Task: estimate the r2SCAN molecular dynamics result for the recoil ejection of HfCl from the surface of hydroxylated monoclinic HfO2(001), with 7.6 bridging OH per nm², then modified (OH replaced by Cl: 5.7 per nm²) (single trajectory, E_recoil = 13.77 eV, HfCl with its bridging ligands kicked collectively along the outward normal, 4 Hf–O + 1 Hf–Cl + 1 Cl–Hf bonds to the surface, Hf depth 2.52 Å below the top atom, cell area 1.06 nm², 0 K, leaving fragment = kicked atoms + ligands still attached − any lost) (remark: may be off, as the trajectory didn't conserve energy well).
Answer: rise of the departing fragment at 247.3 fs 3.50 Å, rise of the departing fragment at 414.84 fs 4.00 Å and rise of the departing fragment at 575.34 fs 4.50 Å